Crystal & Method & Remark & Push-out rate per path for descending the step at 25 °C [s⁻¹] & Push-out rate per path for descending the step at 100 °C [s⁻¹] & Push-out rate per path for descending the step at 250 °C [s⁻¹] & Push-out rate per path for descending the step at 400 °C [s⁻¹] \\
\hline
a single Ti adatom at a B step (with a triangular microfacet) of Ag(111) & transition-state theory on RPBE with r2SCAN+rVV10's prefactor & the same calculation in r2SCAN+rVV10 missed its lab check on barriers; the adatom is metastable, as it's lower once it enters or rearranges the surface; the prefactor is assumed, and may be tenfold off; only a scale, as the barrier is under 3 kT & 1.4e+12 & 1.5e+12 & 1.5e+12 & 1.5e+12 \\
single Ir adatom at an A step (with a square microfacet) of fcc Co(111) & transition-state theory on r2SCAN+rVV10 with RPBE's prefactor & this method missed its lab check on barriers; the prefactor is assumed, and may be tenfold off; only a scale, as the barrier is under 3 kT & 1e+11 & 1.8e+11 & 3.6e+11 & 5.2e+11 \\
single Mo adatom at a type-A step edge (square microfacet) of Mg(0001) & transition-state theory on RPBE with r2SCAN+rVV10's prefactor & the same calculation in r2SCAN+rVV10 missed its lab check on barriers; the adatom is metastable, as it's lower once it enters or rearranges the surface; the prefactor is assumed, and may be tenfold off; only a scale, as the barrier is under 3 kT & 9.1e+11 & 1.1e+12 & 1.4e+12 & 1.6e+12 \\
isolated Ir(ads) at step B (triangular microfacet) of Pd(111) & transition-state theory on r2SCAN+rVV10 with PBEsol's prefactor & this method missed its lab check on barriers; the adatom is metastable, as it's lower once it enters or rearranges the surface; the slab's magnetism may be an artefact; the prefactor is assumed, and may be tenfold off; only a scale, as the barrier is under 3 kT & 1.1e+12 & 1.3e+12 & 1.5e+12 & 1.6e+12 \\